Simulation summary

When W substituting for Ti (site 1 of 2) in Ti4TaNb3Ru8 [R-3m] (25% W) is calculated with DFT-r2SCAN, the density of states N(E) averaged over approximately E_F ± 0.4 eV is 0.691 states/eV per atom. We ran DFT-PBEsol on a Pb-on-Ta substitution in TaIrSi [Pnma] (1-in-8 replacement) and found that its density of states N(E) averaged over approximately E_F ± 0.4 eV is 0.409 states/eV per atom. We ran DFT-PBEsol on SrIr4In6 [I-42m] and found that its density of states N(E) averaged over approximately E_F ± 0.4 eV is 0.662 states/eV per atom. We ran mBEEF on VNi14Ge [P4/mmm] (remark: doubtful) and found that its density of states N(E) averaged over approximately E_F ± 0.4 eV is 0.811 states/eV per atom, its spin polarization near the Fermi level is -60.44 % and its largest on-site spin moment is 1.305 Bohr magnetons.